Q: What does RPBE//rev-vdW-DF2 give for Ru(cyclo[CH2CHCHCHCHCH]) adsorbed on Ru(0001) precovered with 9.8 O per nm² (1.02 nm² cell) (remark: the same calculation in rev-vdW-DF2 missed its lab check on clean surfaces; it binds differently on the clean surface)?
A: The change in adsorption energy relative to the clean surface (positive = weaker binding) is 0.00 eV.